1. orthorhombic MgAsP (Pna21): GLLB-SC electron effective mass 0.51 m_0
2. tetragonal Si2C(100) slab (I-4m2), 6.5 Å film: DFT (PBEsol) DOS near EF (about ±0.2 eV) 0.181 states/eV per atom